DFT results

amorphous TiO2 with 4.1 OH per nm², TiCl4 adsorbed, 1.46 nm² cell by r²SCAN+rVV10 (remark: one patch of a glass that a learned potential made; the adsorbed molecule has a nearly broken bond) → shortest adsorbate–surface Ti–O distance (Ti of the adsorbate, O of the surface) 2.02 Å, shortest adsorbate–surface Cl–Ti distance (Cl of the adsorbate, Ti of the surface) 2.48 Å, maximum Ti-Cl bond strain in the molecule on adsorption 22 %, Bader net charge of the adsorbate -0.09 e